DFT results

With r2SCAN+rVV10//rev-vdW-DF2, we obtain for Al(CH3)2Cl(ads) → Al(CH3)2(ads) + Cl(ads) on Al/Cu-terminated η2-CuAl(001) in the b < c < a axis setting (remark: this method puts whole depositions too far uphill) a reaction energy for separately adsorbed reactants and products of 0.27 eV. Calculations on MoF5* + SiH3* → MoF4* + SiH3F* on Mo/Si-terminated t-MoSi2(110) with rev-vdW-DF2 (remark: this method puts whole depositions too far uphill) yield a reaction energy for separately adsorbed reactants and products of -0.98 eV. Calculations on EtCp–SiH bond scission in adsorbed cyclo[C(CH2CH3)(SiH)CHCHCHCH] on Co/Si-terminated CoSi2(110) (both fragments adsorbed) with RPBE//rev-vdW-DF2 (remark: not checked against measurements) yield a reaction energy for separately adsorbed reactants and products of -0.56 eV. With RPBE//rev-vdW-DF2, we obtain for the elementary step acac* + HCOOH* -> Hacac* + HCOO* on the Ir(100) surface (Hacac: acetylacetone (enol), acac: acetylacetonate) (remark: not checked against measurements) a reaction energy for separately adsorbed reactants and products of -0.46 eV.